Simulation summary

Rb2CuAgHfTe4 [C222, no. 21]
functional: PET-OMat-S (machine-learned potential)
G_H: 9.86 GPa
E_VRH: 25.09 GPa
highest Gamma-point phonon wavenumber of the calculated cell: 190.4 cm⁻¹
alloy formation enthalpy from the C222 parent compounds Rb2Cu2HfTe4 and Rb2Ag2HfTe4: -1.421 meV atom⁻¹
ν_VRH: 0.272
v_L (polycrystal): 2.392 km/s

Y3MgZnGa [Cm, no. 8]
functional: SevenNet-l3i5 (machine-learned potential)
G_H: 18.99 GPa
E_VRH: 51.32 GPa
alloy formation enthalpy from the P-3m1 parent compounds Y3Zn2Ga and Y3Mg2Ga: -4.890 meV atom⁻¹
ν_VRH: 0.351
v_L (polycrystal): 4.112 km/s
polycrystalline transverse sound velocity: 1.969 km/s

In5P3As2 [C2, no. 5]
functional: SevenNet-l3i5+D3(BJ) (machine-learned potential)
G_H: 29.78 GPa
E_VRH: 77.04 GPa
ν_VRH: 0.293
empirically estimated Vickers hardness: 4.497 GPa
v_L (polycrystal): 4.486 km/s
polycrystalline transverse sound velocity: 2.426 km/s

Ir2Co4Pt [Imm2, no. 44]
functional: PET-OMat-S (machine-learned potential)
G_H: 118.5 GPa
E_VRH: 271.7 GPa
ν_VRH: 0.147
v_L (polycrystal): 4.313 km/s
polycrystalline transverse sound velocity: 2.775 km/s
θ_D from the mean sound velocity: 390.1 K

Mn4NiAuN2 [P-6m2, no. 187]
functional: SevenNet-0 (machine-learned potential)
G_H: 35.74 GPa
E_VRH: 97.59 GPa
c11: 199.0 GPa
c12: 112.3 GPa
c13: 93.79 GPa
c33: 128.6 GPa

InGa2N2As [Imm2, no. 44]
functional: PET-OMat-S (machine-learned potential)
G_H: 47.79 GPa
E_VRH: 123.7 GPa
ν_VRH: 0.294
empirically estimated Vickers hardness: 7.216 GPa
v_L (polycrystal): 5.241 km/s
polycrystalline transverse sound velocity: 2.829 km/s

dicalcium germanate [Fddd, no. 70]
functional: PBEsol0
G_H: 47.04 GPa
E_VRH: 122.8 GPa
ν_VRH: 0.305
v_L (polycrystal): 6.658 km/s
polycrystalline transverse sound velocity: 3.527 km/s
θ_D from the mean sound velocity: 491.7 K

MnPt2Se6 [C2/m, no. 12]
functional: rVV10
G_H: 15.31 GPa
E_VRH: 40.28 GPa
largest on-site spin moment: 3.062 μ_B
ν_VRH: 0.315